Calculations on Ru<sub>2</sub>La<sub>2</sub>I (P6<sub>3</sub>/mmc, #194) with PET-OMat-S (machine-learned potential) yield a ΔH<sub>f</sub> of -0.64 eV atom⁻¹.
With DFT-r2SCAN, we obtain for In<sub>2</sub>Na (I4/mmm, #139) a ΔH<sub>f</sub> of -0.19 eV atom⁻¹.
With DFT-PBEsol, we obtain for Ta<sub>4</sub>HfC<sub>5</sub> (C2/m, #12) a ΔH<sub>f</sub> of -0.76 eV atom⁻¹.
With PET-MAD-S 1.6 (machine-learned potential), we obtain for Al<sub>2</sub>GaInSb<sub>4</sub> (Amm2, #38) a ΔH<sub>f</sub> of -0.23 eV atom⁻¹.
Calculations on Pd6Ge2Si (P-62c) with SevenNet-l3i5 (machine-learned potential) yield a ΔH<sub>f</sub> of -0.58 eV atom⁻¹.
With optB88-vdW, we obtain for NbAlC<sub>2</sub> (P6<sub>3</sub>mc, #186) a ΔH<sub>f</sub> of -0.11 eV atom⁻¹.
With DFT-PBEsol, we obtain for KInSe2 (P-4m2) a ΔH<sub>f</sub> of -0.76 eV atom⁻¹.
Calculations on RbAgO (P4/nmm) with revPBE+D3(BJ) yield a ΔH<sub>f</sub> of -0.20 eV atom⁻¹.
Calculations on Bi<sub>2</sub>MnSr (P4/nmm, #129) with MACE-MPA-0 (machine-learned potential) yield a ΔH<sub>f</sub> of -0.30 eV atom⁻¹.
With PET-OMAD-S (machine-learned potential), we obtain for a freestanding sheet of ordered WSe<sub>1.5</sub>Te<sub>0.5</sub> a ΔH<sub>f</sub> of -0.43 eV atom⁻¹.
Calculations on Mg<sub>3</sub>BeS<sub>3</sub>Se (R3m, #160) with DFT-PBEsol yield a ΔH<sub>f</sub> of -1.18 eV atom⁻¹.
Calculations on PtCoNi2B2 (Fmm2) with MACE-MPA-0 (machine-learned potential) yield a ΔH<sub>f</sub> of -0.20 eV atom⁻¹.